Formula; Space group; Method; Result
Mn6Si2B; P-62m; r2SCAN meta-GGA; "interband ε2 (3 eV) 12; interband ε2 (5 eV) 7.8"
ZnCr2F12; P-1; HSE06 hybrid DFT; sizes of the largest moments within atomic spheres (Cr) 0.83 μB